CoTe (P63/mmc); r2SCAN+rVV10; chroma C*: 5; lightness L*: 75.2; redness a*: 3; yellowness b*: 4; least plasma energy over polarisations: 1.85 eV; ratio of the second-greatest to the greatest of the three principal plasma energies: 0.95